Computed values

InLiF3, slab model of the (001) surface, slab thickness of about 13 Å, surface indexed in the ordered cell / HSE06 / calculated bandgap 0.00 eV